single Hf atom adsorbed at an A-type, square-microfaceted step of Ti(0001) | RPBE (remark: the same calculation in r2SCAN+rVV10 missed its lab check on metal adatoms) | adsorption energy at the step's foot, from the free atom (negative if bound): -5.466 eV
a single Mg adatom at a close-packed step of V(110) | RPBE (remark: the same calculation in r2SCAN+rVV10 missed its lab check on metal adatoms; the program warned about an electronic state) | adsorption energy at the step's foot, from the free atom (negative if bound): -1.944 eV
single Mn atom adsorbed at an A-type, square-microfaceted step of Al(111) | r2SCAN+rVV10 (remark: this method missed its lab check on metal adatoms; the adatom is metastable, as it's lower once it enters or rearranges the surface) | adsorption energy at the step's foot, from the free atom (negative if bound): -3.102 eV
single Mg adatom at a close-packed step on vicinal Rh(100) | RPBE (remark: the same calculation in r2SCAN+rVV10 missed its lab check on metal adatoms) | adsorption energy at the step's foot, from the free atom (negative if bound): -2.889 eV
single Bi atom adsorbed at an A-type, square-microfaceted step of Pd(111) | r2SCAN+rVV10 (remark: this method missed its lab check on metal adatoms; the slab's magnetism may be an artefact) | adsorption energy at the step's foot, from the free atom (negative if bound): -5.046 eV
single Zn atom adsorbed at an A-type, square-microfaceted step of Co(0001) | r2SCAN+rVV10 (remark: this method missed its lab check on metal adatoms) | adsorption energy at the step's foot, from the free atom (negative if bound): -2.149 eV
a single Pd adatom at a B step (with a triangular microfacet) of Ir(111) | GGA-PBEsol (remark: the same calculation in r2SCAN+rVV10 missed its lab check on metal adatoms) | adsorption energy at the step's foot, from the free atom (negative if bound): -4.766 eV
a single Ir adatom at an A step (with a square microfacet) of Ag(111) | GGA-PBEsol (remark: the same calculation in r2SCAN+rVV10 missed its lab check on metal adatoms; the adatom is metastable, as it's lower once it enters or rearranges the surface) | adsorption energy at the step's foot, from the free atom (negative if bound): -5.285 eV